- Na8SbSe7 (P-6m2, No. 187), close pair: HSE06 computed occupied-unoccupied gap 0.489 eV, total magnetic moment per cell 2 μB, maximum atom-resolved spin moment 0.500 μB
- Ga7AlN8 (P3m1, No. 156), C_{N} center (site 6 of 8), 12.5% C: HSE06 computed occupied-unoccupied gap 0.000 eV
- In6AlP2As5 (Cm, No. 8): PBEsol+D3(BJ) computed occupied-unoccupied gap 0.000 eV
- Ga4NP2As (P-4m2, No. 115), Sn_{P} center, 1 in 8: vdW-DF-cx computed occupied-unoccupied gap 0.000 eV
- MgMn2SnO6 (R3, No. 146): r2SCAN computed occupied-unoccupied gap 0.411 eV
- In4Al4As5Sb3 (Cm, No. 8), neutral V_{Sb} center (next to 1 Al and 3 In), 32-atom cell: r2SCAN computed occupied-unoccupied gap 0.000 eV
- tetragonal strontium hafnate, Ta_{Hf} center, 25% Ta: HLE17 computed occupied-unoccupied gap 0.000 eV
- ZrIBr2 (Amm2), Cl substituting for I, 1 in 8: HISS computed occupied-unoccupied gap 1.279 eV
- Ge3Si8C (P3m1, No. 156), Sn_{Si} center (site 5 of 8), 1 in 32: r2SCAN computed occupied-unoccupied gap 0.000 eV
- stannite Cu2CdSnSe4 (I-42m): HSE06 computed occupied-unoccupied gap 0.619 eV
- HfTiPtS6 (P3m1, No. 156), As_{S} center (site 6 of 6), 1 in 24: MVS (remark: doubtful: the moment doesn't fit the electron count, so bands are partly filled on this k-mesh) computed occupied-unoccupied gap 0.000 eV
- wakefieldite (yttrium orthovanadate), Cd_{V} center, 1 in 6: DD-r2SCANH computed occupied-unoccupied gap 2.720 eV, total magnetic moment per cell 3 μB, maximum atom-resolved spin moment 0.646 μB
- Ga5Al3As2Sb6 (Pm, No. 6): GAM computed occupied-unoccupied gap 0.025 eV
- Ba2LaNbO6 (C2/m, No. 12), Sc_{Ba} center, 1 in 6: DSH computed occupied-unoccupied gap 0.000 eV, total magnetic moment per cell 1 μB, maximum atom-resolved spin moment 0.247 μB
- Cu2HgSiSTe3 (Cm), Sb substituting for Te (site 1 of 2), 1 in 12: r2SCAN computed occupied-unoccupied gap 0.000 eV
- SnGe5Si2 (Amm2, No. 38): optB88-vdW computed occupied-unoccupied gap 0.000 eV
- In7GaAsSb7 (P1, No. 1), neutral V_{In} center (site 5 of 7), 48-atom cell: HSE06 computed occupied-unoccupied gap 0.000 eV
- Ag2MnCl5 (P1, No. 1), neutral Mn_{Ag} center (4-fold site), 32-atom cell: HSE06 computed occupied-unoccupied gap 1.197 eV, total magnetic moment per cell 22 μB, maximum atom-resolved spin moment 4.527 μB
- scheelite-type lutetium orthovanadate (I4_1/a, No. 88), Sr_{V} center, 1 in 8: HISS computed occupied-unoccupied gap 0.359 eV, total magnetic moment per cell 3 μB, maximum atom-resolved spin moment 0.591 μB
- La6SiGe2Se3 (P-1, No. 2), P_{Ge} center, 1 in 6: PBEsol computed occupied-unoccupied gap 0.000 eV
- In5GaAlP7 (R3m), neutral Al-on-P antisite (site 3 of 7), 42-atom cell: SCAN0 computed occupied-unoccupied gap 0.000 eV
- In2Bi2Se5 (P-3m1, No. 164), neutral V_{Se} center (next to 3 Bi), 36-atom cell: rVV10 computed occupied-unoccupied gap 0.000 eV
- Pb4S3Se (P-1, No. 2): PBEsol computed occupied-unoccupied gap 0.174 eV
- ZnSnSb2 (I-42d), Ta substituting for Zn, 1 in 8: r2SCAN (remark: doubtful: the moment doesn't fit the electron count, so bands are partly filled on this k-mesh) computed occupied-unoccupied gap 0.000 eV
- silver aluminate (AgAlO2) (Pna2_1, No. 33), Ta_{Ag} center, 1 in 8: OFR2 computed occupied-unoccupied gap 0.173 eV
- Zn7S4Te3 (R3m, No. 160), I_{Te} center (site 1 of 3), 1 in 9: r2SCAN+rVV10 computed occupied-unoccupied gap 0.000 eV
- In3Ga2N5 (R3m, No. 160), S_{N} center (site 3 of 5), 20% S: r2SCAN+D4 computed occupied-unoccupied gap 0.000 eV
- Ta3Zn2N (P4_132, No. 213), P_{N} center, 1 in 4: HSE06 computed occupied-unoccupied gap 0.000 eV
- Pb4SSe3 (Imm2, No. 44), neutral V_{Se} center (site 1 of 2), 32-atom cell: PBEsol computed occupied-unoccupied gap 0.000 eV
- SnGe7Se3Te5 (Pm, No. 6), P_{Te} center (site 2 of 5), 1 in 10: HSE06 computed occupied-unoccupied gap 0.000 eV
- Sc2In3AlN6 (P2/m, No. 10), P_{N} center (next to 2 Al, 3 In and 1 Sc), 1 in 12: LDA computed occupied-unoccupied gap 0.065 eV
- silver dichromate (Ag2Cr2O7) (P-1, No. 2), Mg_{Ag} center (5-fold site), 1 in 8: HSE06 computed occupied-unoccupied gap 1.543 eV, total magnetic moment per cell 1 μB, maximum atom-resolved spin moment 0.965 μB